Computed values

transition-state theory on optB88-vdW//r2SCAN+rVV10 predicts that tetrakis(ethylmethylamido)hafnium adsorbed on a full inhibitor layer of aniline (bound by aniline → C6H6N* + ½ H2; 2.0 per nm²) on clean W(110) (1.48 nm² cell) (remark: not checked against measurements; with estimated vibrations) has an Arrhenius desorption activation energy of the intact molecule at 250 °C of 1.18 eV, a 150 °C rate constant for desorption as the intact molecule, as log10(k/s⁻¹) of 6.4, a 250 °C rate constant for desorption as the intact molecule, as log10(k/s⁻¹) of 9.1 and a 350 °C rate constant for desorption as the intact molecule, as log10(k/s⁻¹) of 10.9.
ωB97M-V//ωB97X-D3(BJ) gives the gas-phase dissociation AlH2(OiPr)⁻ → AlH(OiPr)⁻ + H (remark: not checked against measurements) a reaction energy for dissociation at 0 K of 2.43 eV.